compound  symmetry  case  functional  remark  result
Nb$_4$N$_3$  I4/mmm  Pd$_{\mathrm{Nb}}$ center, most favorable crystallographically distinct site, rich conditions limited only by the pure elements or spontaneous vacancies, no other intermetallics or compounds included  RPBE on r2SCAN geometries  not checked against measurements  solution energy of Pd under Nb-rich conditions, relative to bulk Pd 2.30 eV; solution energy of Pd under N-rich conditions, relative to bulk Pd 0.93 eV
gaseous RuFCl  -  name: chlorofluororuthenium  binary-encounter-Bethe (BEB) theory on Hartree-Fock orbitals with an ωB97M-V threshold  not checked against measurements  total ionisation cross section σ$_{ion}$ for 12 eV electrons 0.0610 Å²
N-vacancy defect near the interface between SiO$_2$ and GaN(1$\bar{1}$00)  -  0.5 Å into the GaN from interface 1, at a site bonded to 3 Ga + 1 Si, Fermi level at the VBM of GaN, against N2 molecules  HSE06  one site in one model; includes a wider rearrangement of the stack; the carrier is trapped on other atoms nearby; not checked against measurements  formation energy for a defect charge of 0 3.85 eV
bixbyite In$_2$O$_3$  Ia$\bar{3}$  N$_{\mathrm{O}}$ center, charge +3, C1 symmetry, atom: the defect's N, with 1 O and 1 In as neighbours  r2SCAN  -  Einstein wavenumber ν̃_E in the stiffest direction with the remaining atoms held fixed 993 1/cm; Einstein wavenumber along the intermediate principal axis (all other atoms fixed) 337 1/cm; lowest principal Einstein frequency of the atom with the rest of the lattice held fixed 221 1/cm
amorphous InGaO_x (In/Ga = 2/1)  -  Ga atom (bonded to 4 O; 3.09 Å from the defect) at interstitial H (charge +1; as a hydroxyl; nearest metals In at 2.5 Å, In at 2.7 Å, In at 2.7 Å, In at 2.8 Å and In at 2.9 Å)  r2SCAN  not checked against measurements; a learned potential made the glass; without the cell's charged background, about 0.2 eV higher per unit of positive charge; with the core hole its sign may differ  initial-state Ga 1s core-level binding energy shift relative to the Ga average in the defect-free film -0.09 eV; initial-state contribution to the Ga 1s binding energy shift, referenced to the same atom with no defect present 0.10 eV
gaseous Ir(acac)3  -  name: tris(acetylacetonato)iridium  binary-encounter-Bethe (BEB) theory on G0W0 levels//ωB97X-D3(BJ)  not checked against measurements  k$_{ion}$ (Maxwellian electrons, k$_{BT}$ = 2 eV) 2.6e-15 m³/s; k$_{ion}$ (Maxwellian electrons, k$_{BT}$ = 3 eV) 1.6e-14 m³/s; k$_{ion}$ (Maxwellian electrons, k$_{BT}$ = 5 eV) 8.6e-14 m³/s; k$_{ion}$ (Maxwellian electrons, k$_{BT}$ = 10 eV) 4.1e-13 m³/s
NbCl$_5$···CH$_3$CH$_2$OH precursor complex on the gas-phase protolysis pathway to Nb(CH$_3$CH$_2$O)Cl$_4$ + HCl  -  singlet state  PBE0-D3(BJ)//ωB97X-D3(BJ)  not checked against measurements  enthalpy at 298 K with respect to the infinitely separated reactants -77.3 kJ/mol
α-Al2O3  R-3c  interstitial Ru, charge +1, spin 1/2, about Ci symmetry, nucleus: Al with 6 O at 1.84 to 2.05 Å, 2.84 Å from the atom with the most spin, mean of 2 alike  DD-PBE0 on HSE06 geometries  the isotropic part lacks core polarization  isotropic component of the aluminum-27 hyperfine interaction -3.20 MHz; b(²⁷Al) = (A$_∥$ − A$_{iso}$)/2 0.69 MHz
bare β-Ga2O3(010)  -  surface Ga atom (bonded to 5 O; 1.7 Å below the adsorbate-free surface's top heavy atom) beside reacted ZnEt2 (split into C2H5Zn (on Ga and O) and C2H5 (on Ga)), coverage 0.73 per nm²  PBEsol ΔSCF on r2SCAN+rVV10 geometries  its lab check passed, but had no case like this; the surface is metastable, as it has a lower form; its calibration, in a metal, may not carry over; other products may be lower  Ga 2p3/2 binding energy (referenced to the vacuum level of the adsorbate-free surface, calibrated to one measured line) 1123.30 eV
Te-doped BP (F-43m, 6.25% of P sites substituted, 2.7×10²¹ cm⁻³)  -  without spin-orbit coupling, periodic arrangement of neutral dopant atoms, undoped bulk r2SCAN cell dimensions  HSE06 on r2SCAN geometries  not checked against measurements  doping-induced valence band edge shift (aligned at the host cores) -0.082 eV; unfolded weight at the valence band edge E$_v$ 98 %; Te share of the VB edge 5.1 %; shift of the conduction band minimum on doping, referenced to the host atomic cores -0.230 eV; spectral weight retained by the conduction band edge 99 %; Te character of the CBM 8.7 %
amorphous multicomponent oxide with In, Ga and Zn cations in a mole ratio of 5:1:6  -  O atom (bonded to 1 In and 2 Zn; to 2 In and 2 Zn without the defect; 2.69 Å from the defect) at an O vacancy (charge +2; the missing O was bonded to 4 Zn; nearest metals Zn at 2.0 Å, Zn at 2.1 Å, Zn at 2.1 Å, Zn at 2.3 Å and Ga at 3.3 Å)  HSE06 on r2SCAN geometries  such values missed their lab check; a learned potential made the glass  ¹⁷O quadrupolar coupling constant C_Q -5.37 MHz
interstitial O at the asymmetric 35.4° grain boundary (1 -4 1)/(-11 -4 5) (Σ27) in bcc W  -  site ranked 80 of 88 from the most stable by a learned potential, 0.78 solute atoms per nm²  r2SCAN  it moved off that site as it relaxed  d$_{min}$(O-W) 2.03 angstrom; Bader charge on the oxygen solute -1.29 e; oxygen solute atomic volume from Voronoi tessellation 11.2 Å^3
AlN  -  Mg$_{\mathrm{Al}}$-Hf$_{\mathrm{Al}}$ complex, charge +1, spin 1/2, about Cs symmetry, nucleus: Al with 4 N at 1.89 to 1.90 Å, 2.85 Å from the atom with the most spin  HSE06  the isotropic part lacks core polarization  isotropic component of the aluminum-27 hyperfine interaction 9.20 MHz; b(²⁷Al) = (A$_∥$ − A$_{iso}$)/2 0.44 MHz
a single Zn adatom at a B step (with a triangular microfacet) of Ru(0001)  -  -  PBEsol  the same calculation in r2SCAN+rVV10 missed its lab check on metal adatoms  energy change on adsorbing a free atom at the step's foot (negative if bound) -2.496 eV
amorphous InGaZnO4 with 6.9 OH per nm²  -  reaction O-SiHCl2* + H2O → O-SiHCl(OH)* + HCl (co-reactant's ligand exchange; following O-H* + SiHCl3 → O-SiHCl2* + HCl; the grafted Si is bonded to one O of the surface), 1.16 nm² cell  transition-state theory on RPBE//r2SCAN+rVV10  r2SCAN+rVV10 missed its lab check on barriers; a higher saddle may lie on the way; a lower path may exist; one patch of a glass that a learned potential made  log₁₀ of the first-order rate constant for reaction from the adsorbed state, in s⁻¹, at 300 °C -0.4
aqueous-phase reaction between SiF$_3$(AsH$_2$) and H$_2$O forming SiF$_3$(OH) and AsH$_3$  -  in pure water, 1 M undissociated molecules, continuum solvation only  ωB97M-V/C-PCM//B3LYP-D4  checked against only a few measurements  Gibbs free energy of reaction at 25 °C -91.2 kJ/mol